Simulation summary

Calculations on SbRh3 [Pm-3m] (+1.2% (001) biaxial strain) with DFT-PBEsol yield a mean atomic volume of 15.1 Å³/atom. With PET-OMat-S (machine-learned potential), we obtain for Mg2NbRh4In [P4/mmm] an elastic stiffness coefficient c44 of 80.70 GPa, a Poisson's ratio ν_H in the Hill approximation of 0.318, a v_L (polycrystal) of 5.181 km/s, a shear sound speed (polycrystalline) of 2.677 km/s and an elastic Debye temperature θ_D of 355.4 K. Calculations on BaBe2P2 [I4/mmm] with DFT-PBEsol (remark: without LO-TO splitting) yield a highest phonon wavenumber at q = 0 (without LO–TO splitting) of 568 1/cm. With DFT (LDA), we obtain for ScSi2 [I41/amd] a mean density of states in a window of roughly ±0.2 eV centred on E_F of 0.404 states/eV per atom. With DFT-r2SCAN, we obtain for rock-salt ZrC [Fm-3m] (remark: without LO-TO splitting) a highest phonon wavenumber at q = 0 (without LO–TO splitting) of 406 1/cm. In experiments on ZrC (Fm-3m), the zone-centre TO phonon is 13 THz, or 434 cm⁻¹ (zone-centre optical mode, TO and LO not distinguished). Calculations on RbLiTeBr6 [P312] with HISS yield a calculated VBM–CBM gap of 3.61 eV. Calculations on Nb2Mo4RuPt [Pmmm] with DFT-PBEsol yield an elastic Debye temperature θ_D of 389.7 K. Calculations on YInSSe [R3m] with AK13 yield a directional harmonic mean hole mass ⟨1/m_h*⟩⁻¹ of 0.351 m0.